Calculations on the reaction NbO(NH2)3(g) → Nb(NH2)3(g) + O(g) with CCSD(T)//ωB97X-D3(BJ) (remark: not checked against measurements; some of this molecule's thresholds have a large triples correction; a structure keeps a stray imaginary mode) yield a bond dissociation energy at 0 K of 8.08 eV. Calculations on the isolated neutral In–W diatomic system (lowest state found, head-on (180° c.m. scattering), c.m. energies) with scalar-relativistic CCSD(T) (remark: not checked against measurements; lacks spin-orbit coupling, which matters here; less sure, as one determinant describes the pair poorly) yield a classical turning point at 10 eV of 1.792 Å. With optB88-vdW//r2SCAN+rVV10, we obtain for the reaction O-H* + Ru(PhEt)(Et-chd) → O-Ru(PhEt)(Et-chd·H)* (Ru(PhEt)(Et-chd) = (1-ethyl-1,4-cyclohexadiene)(ethylbenzene)ruthenium) on β-Si3N4(0001) surface terminated with 6.0 OH nm⁻² and 6.0 NH nm⁻² (A = 1.50 nm² per cell) (remark: r2SCAN+rVV10 missed its lab check on barriers; a lower path may exist; the slab has a lower form) an ETS − EIS, with the adsorbed state as initial state (IS) of 0.97 eV and a transition-state energy referenced to the reactants at infinite separation of -0.08 eV. With HSE06, we obtain for an O vacancy in amorphous InGaZnO4 of low density (4.75 g/cm³) (168-atom sample no. 4) (remark: a learned potential made the glass; not checked against measurements; corrected for the glass's own relaxation) a long-range Em from the lowest-energy site in the +2 charge state of 1.53 eV. Calculations on tetragonal zinc fluoride with optB88-vdW//rev-vdW-DF2 (remark: not checked against measurements) yield a Gibbs free energy of formation at 200 °C from solid Zn and F2 gas at 1 bar (harmonic approximation) of -2.195 eV per atom, a Gibbs free energy of formation at 300 °C from solid Zn and F2 gas at 1 bar (harmonic approximation) of -2.140 eV per atom and a Gibbs free energy of formation at 400 °C from solid Zn and F2 gas at 1 bar (harmonic approximation) of -2.086 eV per atom. Calculations on Ca and Ti co-doped wurtzite AlN (8.33% and 8.33% of cation sites, respectively) (σ = 0, single SQS configuration, Al40Ca4Ti4N48) with HSE06 (remark: not checked against measurements) yield an a of 3.181 Å and a c lattice parameter of 5.016 Å. With r2SCAN+rVV10, we obtain for polar orthorhombic (Pca21) HfO2 with Ce on 6.25% of the cation sites ((111) film, +1% biaxial strain, Hf30Ce2O64 SQS cell, homogeneous polarization switching via Pbcm with O crossing the cation planes) (remark: this method missed its lab check; real films switch at far lower fields) a forward intrinsic coercive field (maximum-slope estimate from the switching path) of 17.3 MV/cm and an intrinsic Ec from the steepest slope of the path (backward) of 17.5 MV/cm. With r²SCAN, we obtain for an ordered alloy with germanium at a site fraction x = 1/32 on the silicon sublattice of Si (silicon) [Fd-3m] (cell formula Si31Ge, SG I-43m, charge 0, tensile axis [111], other σij = 0) a strain energy at 1% tensile strain of 1.2 meV/atom, a strain energy at 2.5% tensile strain of 7.4 meV/atom, a strain energy at 5% tensile strain of 28.8 meV/atom, a strain energy at 7.5% tensile strain of 62.7 meV/atom, a strain energy at 10% tensile strain of 107.4 meV/atom and a strain energy at 12.5% tensile strain of 160.9 meV/atom. Calculations on an O atom (bonded to 3 In; to 3 In and 1 Ga without the defect; 3.45 Å from the defect) at an O vacancy holding one H (charge -1; as H on metal; the missing O was bonded to 4 In; nearest metals In at 2.1 Å, In at 2.3 Å, In at 2.3 Å, In at 2.6 Å and Ga at 3.1 Å) in amorphous In-Ga-O with In:Ga = 1:1 with r²SCAN (remark: such values missed their lab check; a learned potential made the glass; it may ionize in a larger cell; metals trap two of the electrons, and in HSE06 such forms are almost never as stable as charge +1) yield a ¹⁷O quadrupolar coupling constant C_Q of 2.39 MHz and a quadrupolar asymmetry of 0.32. With PBEsol (partly with r2SCAN force constants) + T-matrix and Boltzmann transport, we obtain for an interstitial oxygen atom (O_i) in GaP (gallium phosphide) (-2 charge state, 1 × 10²⁰ defects per cm³, excluding phonon scattering by free carriers) (remark: the same calculation in r2SCAN missed its lab check on dopants that give free carriers; the defect's scattering is probably a little low) a phonon thermal conductivity at 300 K including only the defect's force-constant perturbation and not its mass of 38.9 W/m·K. With r2SCAN+rVV10//rev-vdW-DF2, we obtain for the SiCl2I2(a) → SiCl2I(a) + I(a) step on the C49-TiSi2(021) slab terminated by Si (bulk cell with a < c < b) (remark: the same calculation in rev-vdW-DF2 missed its lab check) an activation energy (Ea) relative to the adsorbed reactant state of 0.07 eV and a transition-state energy referenced to the vapor-phase reactant of -0.43 eV. With r²SCAN, we obtain for Mg on Al's site in rhombohedral LaAlO3 [R-3c] (charge -1) (remark: such values missed their lab check) an initial-state O 1s core-level shift (CLS) in binding energy vs. pristine bulk, mean over 6 atoms 2.0 Å from the defect centre of -0.49 eV. Calculations on V_O with 2 added F near the a-HfO2/a-InGa3Zn2O8 interface (z = 0.7 Å into amorphous InGa3Zn2O8, with z = 0 at interface 1) with HISS (remark: one site in one model; a nearby site is lower; a lower state of another sort isn't counted; a lower structure may be missing; not checked against measurements) yield a total detachment energy of 2 F to free atoms, Fermi level at the valence band edge of amorphous InGa3Zn2O8 of 2.02 eV and a binding energy of 2 F relative to free atoms (positive = bound), with the Fermi level at midgap of amorphous InGa3Zn2O8 of 5.83 eV. Calculations on gaseous PtOCl2⁻ (anion of: dichlorooxoplatinum) with ωB97M-V//ωB97X-D3(BJ) yield a spin multiplicity of the ground state of 2. Calculations on the reaction O-[C3H9Si]* + SiH2(NEt2)2 → O-SiH2(NEt2)* + [C3H9Si]NEt2 (SiH2(NEt2)2 = bis(diethylamino)silane) at a full inhibitor layer of (dimethylamino)trimethylsilane (bound by SiMe3(NMe2) + H* → SiC3H9* + C2H7N; 0.7 per nm²) on methylated amorphous SiO2 (a model of SiOCH), with 2.8 Si-CH3 and 1.4 OH per nm² (1.45 nm² cell) with optB88-vdW//r2SCAN+rVV10 (remark: not checked against measurements; one patch of a glass that a learned potential made; the slab may have a lower form) yield a ΔE_rxn (separated reactants → adsorbed products) of -0.81 eV and an overall reaction energy, separated reactants to separated products of 0.05 eV. With RPA+rSE@PBEsol//r2SCAN+rVV10, we obtain for NH3 adsorbate on a fluorinated wurtzite-type ZnO(10-10) slab, 11.9 F atoms/nm² (molecularly adsorbed at 0.75 per nm²) (remark: not checked against measurements; the surface is metastable, as it has a lower form; a bond of the surface opens) an energy of adsorption, negative when adsorption is favorable of -1.24 eV. With DD-PBE0 on HSE06 geometries, we obtain for a substitutional fluorine impurity at the oxygen site neighboring an interstitial hydrogen atom (F_O–H_i) in α-alumina (q = -1, S = 1/2, approximately C1 symmetry) (remark: this charge is never the stable one) an integrated spin density summed over all Al sites of 0.52 electrons, an integrated spin density summed over all F sites of 0.07 electrons, an integrated spin density summed over all H sites of 0.14 electrons and an integrated spin density summed over all O sites of 0.26 electrons. With a collision-limit estimate on CCSD(T)//PBE0-D3(BJ), we obtain for the gas-phase reaction MnCp(CO)2(CNMe) → MnCp(CO)(CNMe) + CO (CNMe: methyl isocyanide) (remark: not checked against measurements) a common logarithm of an upper bound on the high-pressure-limit rate constant in s⁻¹ at 200 °C of -3.9, a common logarithm of an upper bound on the high-pressure-limit rate constant in s⁻¹ at 300 °C of 0.2 and a common logarithm of an upper bound on the high-pressure-limit rate constant in s⁻¹ at 400 °C of 3.1. With r2SCAN+rVV10, we obtain for a single Mo adatom on Cu(100) with 0.25 ML Si substituted into the top layer (remark: the adatom is metastable, as it's lower once it enters or rearranges the surface; functionals disagree on its spin; the added element's arrangement is assumed) an energy change when the adatom swaps with a surface atom of -0.957 eV. Calculations on a surface O atom (bonded to Hf, and to Hf of the adsorbate; accepting an H bond from O; level with the adsorbate-free surface's top heavy atom) beside the adsorbed product of the step O-H* + Hf(OMe)4 → O-Hf(OMe)3* + MeOH on hydroxylated monoclinic HfO2(-111), with 2.3 terminal OH and 2.3 bridging OH per nm² (coverage 0.76 per nm²) with r2SCAN ΔSCF on r2SCAN+rVV10 geometries (remark: its lab check passed, but had no case like this; the product may have lower forms) yield a binding energy Eb of the oxygen 1s level with respect to the vacuum level of the surface without adsorbates (calibrated to one measured line) of 535.02 eV, an O 1s chemical shift referenced to the substrate's own O 1s line of -0.18 eV, an initial-state contribution to the O 1s core-level shift relative to the substrate peak of -0.30 eV and a final-state contribution to the O 1s core-level shift relative to the substrate peak of 0.12 eV. With B3LYP-D4/C-PCM, we obtain for the first transition state in the aqueous cleavage of the Si-N bond of Si(NH2)3-NH2 (a cluster model of silicon nitride) by water (helped by acetic acid) (3 further explicit waters, etchant at 1 mol/L, associative path; at this point: Si-O forms) a Si–N_LG distance (LG: leaving group) of 1.905 Å, an absolute value of the imaginary frequency of 138 cm-1, a length of the partially formed Si-O bond of 2.321 Å and an angle between the incoming and leaving groups at the reaction center of 175 degrees. Calculations on a free-standing (111) film of 5 cation layers cut from polar orthorhombic (Pca21) ZrO2 (polar axis c, with 4 H2O taken up on each face and 1 × (H⁺ taken off on the positive face and H⁺ added on the negative face) per 46 Å² cell) with r2SCAN+rVV10 (remark: not checked against measurements) yield a surface energy per unit area (mean of both faces, relative to the crystal and free H2O at 0 K) of -0.32 J/m^2, an E − E_ref (ref.: bulk monoclinic P21/c with isolated H2O at 0 K) of -56.4 meV per cation, an energy of the parent bulk crystal relative to the bulk monoclinic (P21/c) phase of 34.8 meV per cation and a change in total energy per cell when the adsorbate-free film takes up H2O (negative if stabilizing) of -10.898 eV. With r²SCAN, we obtain for the double-layer Shockley stacking fault (6,2) on the (0001) basal plane of SiC (silicon carbide) [P63mc] (4H stacking, Zhdanov indices ordered towards the Si-face side) an expansion normal to the fault plane of -0.015 Å and an electron potential energy discontinuity at the fault, positive if higher on the cation-face side of -0.258 eV. With r2SCAN-D4//ωB97X-D3(BJ), we obtain for the gas-phase dissociative ionization e⁻ + Si(allyl)Me3 → SiMe3 + allyl⁺ + 2 e⁻ (remark: not checked against measurements) a thermochemical threshold at 0 K of 11.19 eV.